compound	space group	case	theory	S self-force constant (same in all directions) [eV/Å²]
zinc-blende AlAs	F-43m	S on As's site, charge +1	PBEsol	6.7
diamond cubic Si	Fd-3m	substitutional S, q = +2	r2SCAN	6.7